DFT results

DFT-HSE06 gives a Si–Si defect pair (SiY–SiY) in cubic Y₂O₃ (remark: the host may rearrange around Si_Y–Si_Y(-2); some electrons of Si_Y(-2) may be the host's own) a pairing energy (Fermi level at the conduction band minimum, positive = bound) of 0.30 eV.
DFT-HSE06 predicts that S on O's site next to S on O's site in α-quartz SiO2 (space group P3221) (remark: shallow levels aren't counted) has a highest stable charge state q_max of 2 e and a lowest stable charge state of 0 e.
r2SCAN+rVV10 with HSE06 band edges predicts that a Zn vacancy (VZn) in CdZnSe₂ (space group Cm, #8) (site 2a at 0.49 0 0.48, in the growth that favours it most) (remark: further charges may be stable) has a formation energy (EF = Eg/2) of 1.40 eV.
DFT-r2SCAN gives Co₃ZnC(111) surface (space group Pm-3m, #221) (C-terminated, with Co₃Zn beneath) a WF of 5.44 eV.
r2SCAN+rVV10 with HSE06 band edges gives Sb on Te's site in 2H-WTe2 (space group P63/mmc) a number of unpaired electrons in the 0 charge state of 1 and a number of unpaired electrons in the -1 charge state of 0.00.
r2SCAN+U predicts that Sr₂Ni(SeO₃)₃(001) surface (space group P-1, #2) (O-terminated, with Se, O, O and O beneath, from the bulk band edges) has an E_vac − E_CBM of 3.49 eV.
DFT-r2SCAN predicts that MgInAlF₆(0001) surface (space group P312, #149) (terminated by a half-occupied layer of In, with 3 F beneath, from the bulk band edges) has an E_vac − E_VBM of 6.25 eV.
DFT-r2SCAN predicts that CrRhSnO₆ (space group P4₂nm, #102) has a volume of 10.7 Å^3/atom.
DFT-HSE06 gives Y₃NbO₇(-112) surface (space group P-1, #2) (O-terminated, with O and O beneath, from the bulk band edges) an E_vac − E_CBM of 2.94 eV.
DFT-HSE06 gives a Mg–Al defect pair (MgZr–AlZr) in monoclinic ZrO₂ a metastable trap level Et − Ev (2-/3-) of 1.65 eV and a metastable trap depth Ec − Et (2-/3-) of 3.56 eV.
r2SCAN with HSE06 band edges gives a N interstitial (Nᵢ) in InAlN₂ (space group I-42d, #122) (remark: further charges may be stable) a number of unpaired electrons in the +3 charge state of 0.00, a number of unpaired electrons in the +2 charge state of 1, a number of unpaired electrons in the +1 charge state of 2 and a number of unpaired electrons in the 0 charge state of 1.
DFT-r2SCAN gives MgSnF₄(1-10) surface (space group P-1, #2) (terminated by a half-occupied layer of Sn₂F₂, with F beneath) a surface energy σ of 0.34 J m⁻².
DFT-r2SCAN gives La₅Pt₂O₁₂(11-2) surface (space group C2/m, #12) (O-terminated, with PtO₄, O and 5 La beneath) a surface energy σ of 0.86 J m⁻².
r2SCAN with HSE06 band edges predicts that a Zn vacancy (VZn) in Ba₃ZnPtO₆ (space group R-3c, #167) (remark: further charges may be stable) has an acceptor ionization energy (0/-) of 1.06 eV, a trap depth Ec − Et (0/-) of 3.25 eV, a trap level Et − Ev (-/2-) of 1.43 eV and a trap depth Ec − Et (-/2-) of 2.88 eV.
DFT-r2SCAN gives MgNb₂O₆ (space group P4₂/mnm, #136) a minimum Nb–O interatomic distance of 1.98 Å and a minimum Mg–O interatomic distance of 2.08 Å.
r2SCAN+rVV10 gives Rb₂PdI₆(111) surface (space group Fm-3m, #225) (RbI₃-terminated, with Pd beneath) a surface energy σ of 0.16 J m⁻².